clean W(110) surface, reaction Mo(NtBu)2(NMe2)2 → Mo(NtBu)2(NMe2)* + NMe2* (Mo(NtBu)2(NMe2)2 = bis(tert-butylimido)bis(dimethylamido)molybdenum) at a full inhibitor layer of butanal (bound by butanal → C4H7O* + ½ H2; 4.0 per nm²), less one molecule per cell,, lateral cell area 1.48 nm², under 10 Pa of gas
functional: transition-state theory on rev-vdW-DF2//r2SCAN+rVV10
remark: not checked against measurements; the inhibitors move aside, over an unknown barrier; with estimated vibrations
Arrhenius activation energy of the reaction from the adsorbed state (250 °C): 1.88 eV
log10 of the rate constant of the reaction from the adsorbed state in s⁻¹ (250 °C): -8.8
log10 of the reverse rate constant in s⁻¹ (250 °C): 0.0
log10 of the forward rate per site in s⁻¹, ignoring the reverse reaction (250 °C): -17.0

a-TiO₂ with a surface OH coverage of 4.1 per nm², reaction O-H* + Hf(NMe2)4 → O-Hf(NMe2)3* + HNMe2 (Hf(NMe2)4 = tetrakis(dimethylamido)hafnium) at a full inhibitor layer of pyridine (bound by pyridine + H* → C5H6N*; 1.4 per nm²), lateral cell area 1.46 nm², under 10 Pa of gas
functional: transition-state theory on r2SCAN+rVV10
remark: not checked against measurements; from a constrained structure, not a true saddle; one patch of a glass that a learned potential made; the reference layer relaxed to a lower form; with estimated vibrations
Arrhenius activation energy of the reaction from the adsorbed state (250 °C): 0.57 eV
log10 of the prefactor of the reaction from the adsorbed state in s⁻¹ (250 °C): 13.1
log10 of the rate constant of the reaction from the adsorbed state in s⁻¹ (250 °C): 7.6
log10 of the reaction probability per collision (250 °C): 0.0

non-crystalline Si₃N₄ with 4.3 NH₂ and 4.3 NH groups per square nanometre and MoCl₄ grafted onto N by reaction of MoCl₅ with a surface N-H group (HCl released), reaction MoCl4* + H2 → MoHCl3* + HCl, lateral cell area 1.16 nm², under 10 Pa of gas
functional: transition-state theory on optB88-vdW//r2SCAN+rVV10
remark: not checked against measurements; its edge-sharing tetrahedra may be unusually reactive; one patch of a glass that a learned potential made; the precursor's own reaction is doubtful; the slab has a lower form
Arrhenius activation energy of the reaction from the adsorbed state (250 °C): 1.05 eV
log10 of the rate constant of the reaction from the adsorbed state in s⁻¹ (250 °C): -0.5
log10 of the reaction probability per collision (250 °C): -12.9

bare TiN(100), reaction Ru(EtCp)(dmpd) → Ru(dmpd)* + EtCp* (Ru(EtCp)(dmpd) = (2,4-dimethylpentadienyl)(ethylcyclopentadienyl)ruthenium) at a full inhibitor layer of ethanol (bound by EtOH → C2H5O* + ½ H2; 6.7 per nm²), 1.78 nm² cell, gas at 10 Pa
functional: transition-state theory on r2SCAN+rVV10
remark: not checked against measurements; a surface atom is drawn up, over an unknown barrier; from a constrained structure, not a true saddle; with estimated vibrations
Arrhenius activation energy of the reaction from the adsorbed state (250 °C): 6.21 eV
log10 of the prefactor of the reaction from the adsorbed state in s⁻¹ (250 °C): 13.9
log10 of the rate constant of the reaction from the adsorbed state in s⁻¹ (250 °C): -45.9
log10 of the reaction probability per collision (250 °C): -60.7

a-SiO₂ with a surface OH coverage of 4.1 per nm², reaction [C2H3O2]* + Mo(cht)(CO)3 → [C2H3O2]Mo(cht)(CO)2* + CO (Mo(cht)(CO)3 = tricarbonyl(cycloheptatriene)molybdenum) at a full inhibitor layer of acetic acid (bound by AcOH + OH* → C2H3O2* + H2O; 3.4 per nm²), lateral cell area 1.45 nm², under 10 Pa of gas
functional: transition-state theory on HSE06-D3(BJ)//r2SCAN+rVV10
remark: not checked against measurements; an unconfirmed saddle; one patch of a glass that a learned potential made; the slab has a lower form; with estimated vibrations
Arrhenius activation energy of the reaction from the adsorbed state (250 °C): 1.61 eV
log10 of the rate constant of the reaction from the adsorbed state in s⁻¹ (250 °C): -2.3
log10 of the reverse rate constant in s⁻¹ (250 °C): 7.2
log10 of the reaction probability per collision (250 °C): -13.9

bare Mo(110), reaction Mo(NMe2)4 → C8H23MoN4* + H* (by C-H scission; Mo(NMe2)4 = tetrakis(dimethylamido)molybdenum) at a full inhibitor layer of butanethiol (bound by BuSH → C4H9S* + ½ H2; 5.9 per nm²), less one molecule per cell,, 1.54 nm² cell, gas at 10 Pa
functional: transition-state theory on rev-vdW-DF2//r2SCAN+rVV10
remark: not checked against measurements; a higher saddle may lie on the way; an unconfirmed saddle; its electronic state is in doubt; with estimated vibrations
Arrhenius activation energy of the reaction from the adsorbed state (250 °C): 3.51 eV
log10 of the rate constant of the reaction from the adsorbed state in s⁻¹ (250 °C): -24.4

a-Ta₂O₅ with a surface OH coverage of 4.7 per nm², reaction C5H13O3Si* + H2O → C5H14O3Si + OH* at a full inhibitor layer of trimethoxy(propyl)silane (bound by Si(nPr)(OMe)3 + H* → SiC5H13O2* + CH4O; 1.6 per nm²), lateral cell area 1.27 nm², under 10 Pa of gas
functional: transition-state theory on optB88-vdW//r2SCAN+rVV10
remark: r2SCAN+rVV10 missed its lab check on layers' densities and losses; one patch of a glass that a learned potential made; the slab has a lower form
Arrhenius activation energy of the reaction from the adsorbed state (250 °C): 1.03 eV
log10 of the rate constant of the reaction from the adsorbed state in s⁻¹ (250 °C): 1.9
log10 of the reverse rate constant in s⁻¹ (250 °C): 5.9
Arrhenius activation energy of desorption of the gaseous product (250 °C): 1.62 eV
log10 of the rate constant of desorption of the gaseous product in s⁻¹ (250 °C): 4.4
log10 of the reaction probability per collision (250 °C): -10.9

bare Ru(0001), reaction Ru(tmm)(CO)3 → Ru(tmm)(CO)2* + CO* (Ru(tmm)(CO)3 = tricarbonyl(trimethylenemethane)ruthenium) at a full inhibitor layer of HCOOH (bound by HCOOH → CHO2* + ½ H2; 7.6 per nm²), less one molecule per cell,, 1.57 nm² cell, gas at 10 Pa
functional: transition-state theory on rev-vdW-DF2//r2SCAN+rVV10
remark: not checked against measurements; from a constrained structure, not a true saddle; the inhibitors move aside, over an unknown barrier; the top may be a constrained point on the way into the layer; with estimated vibrations
Arrhenius activation energy of the reaction from the adsorbed state (250 °C): 0.81 eV
log10 of the rate constant of the reaction from the adsorbed state in s⁻¹ (250 °C): 4.9
log10 of the reverse rate constant in s⁻¹ (250 °C): 8.6
log10 of the forward rate per site in s⁻¹, ignoring the reverse reaction (250 °C): -3.7